## Zn₂RuLu (space group I4/mmm)
optB88-vdW results
DOS within ~0.2 eV of E_F: 0.386 states/eV per atom
mean magnitude of the group velocity on the Fermi surface: 5.999 10⁵ m/s

## tetragonal GeP
HSE06+D3(BJ) results
DOS within ~0.2 eV of E_F: 0.179 states/eV per atom
mean magnitude of the group velocity on the Fermi surface: 16.96 10⁵ m/s

## Nb₂ZrCN₂ (space group Imm2)
hybrid DFT (HSE06) results
DOS within ~0.2 eV of E_F: 0.262 states/eV per atom

## Al₂VTi (space group I4/mmm)
WC results
DOS within ~0.2 eV of E_F: 0.695 states/eV per atom
mean magnitude of the group velocity on the Fermi surface: 3.379 10⁵ m/s